Simulation summary

Zr6N (P-31m) was studied in r²SCAN, where its electrical resistivity along the a axis at room temperature equals 97 micro-ohm cm and its resistivity ρc at room temperature equals 78 micro-ohm cm.
Within r²SCAN, Sc3NiPd2 (P4/mmm) is found to have an electrical resistivity along the a axis at room temperature of 11 micro-ohm cm and a resistivity ρc at room temperature of 12 micro-ohm cm.
Within r²SCAN, ScNi3Ga2 (P6_3/mmc) is found to have an electrical resistivity along the a axis at room temperature of 9.6 micro-ohm cm and a resistivity ρc at room temperature of 29 micro-ohm cm.
LaRu2Al2B (P4/mmm) was studied in r²SCAN, where its electrical resistivity along the a axis at room temperature equals 34 micro-ohm cm and its resistivity ρc at room temperature equals 21 micro-ohm cm.